Calculated properties

Al(C$_{2}$H$_{5}$)Cl$_{2}$(ads) on RuAl(100) with Al termination was studied in optB88-vdW//rev-vdW-DF2 (remark: the same calculation in rev-vdW-DF2 missed its lab check on binding energies), where its Gibbs adsorption energy within the harmonic approximation at 200 °C and 10 Pa equals -0.94 eV, its Gibbs adsorption energy within the harmonic approximation at 300 °C and 10 Pa equals -0.66 eV and its Gibbs adsorption energy within the harmonic approximation at 400 °C and 10 Pa equals -0.38 eV.
The Hg$_{\mathrm{Ga}}$ defect in ZnGaInO$_{4}$ (space group P2/m, monoclinic) (cation-ordered structure, total magnetic moment 0 μB for q = +1 and 1 μB for q = 0) was studied in HSE06 + one-dimensional multiphonon theory (remark: such values missed their lab check badly, and real capture can be far faster), where its σ$_{p}$(T = 300 K) for direct multiphonon capture of a hole at a defect of charge 0 equals 3.2e-17 cm², its σ$_{p}$(T = 150 K) for direct multiphonon capture of a hole at a defect of charge 0 equals 4.2e-17 cm², its σ$_{p}$(T = 450 K) for direct multiphonon capture of a hole at a defect of charge 0 equals 2.8e-17 cm², its nonradiative hole capture coefficient at 300 K, direct multiphonon emission, for a centre initially in charge state 0 equals 2.6e-10 cm³/s and its E$_{a}$ of the hole-capture cross-section σ$_{p}$(T) around 300 K (initial charge state q = 0) equals -0.01 eV.
An O atom (bonded to 2 In and 1 Ga at 1.85 to 2.20 Å) in a-InGaZnO (In:Ga:Zn = 1:1:2) (quenched, defect-free, sample ID 1) was studied in r²SCAN with semicore states (remark: such values missed their lab check; a learned potential made the glass), where its ¹⁷O C_Q equals 4.10 MHz.
Within RPBE//r²SCAN+rVV10, the removal of one surface atom as YCl3(g) on surface obtained by adsorbing 9.3 HCl per nm² on the bare (111) face of bixbyite-structured Y$_{2}$O$_{3}$ (1.94 nm^2 surface supercell) (remark: not checked against measurements; a rebuilt layer, which a real surface needn't reach; an upper bound) is found to have a ΔE$_{removal}$ at the most favorable site found, with any ligands drawn from the surface of 1.44 eV.